Simulation summary

| Formula | Case | Functional | Remark | Thermodynamically stable charge state at E_F = E_VBM of monoclinic HfO2 [e] | Defect charge state favoured when the Fermi level sits at the conduction-band minimum of m-HfO2 [e] |
|---|---|---|---|---|---|
| O vacancy in the near-interface region of crystalline monoclinic HfO2(001) on amorphous SiO2 | 1.5 Å into the monoclinic HfO2 from interface 1, at a site bonded to 3 Hf | TASK | one site in one model; shallow levels aren't counted | 2 | -1 |